DFT results

TaN in P-6m2, Cl trapped at a vacancy of Ta, Cl next to 6 N and 7 Ta / PBEsol on rescaled r2SCAN geometries (remark: not checked against measurements; the small cell strains the interstitial, raising its energy) / binding energy of interstitial chlorine to the vacancy excluding ZPE (positive for attraction) 5.99 eV / trapping energy of interstitial chlorine at the vacancy (positive if trapping is favourable, including r2SCAN zero-point energy) 6.02 eV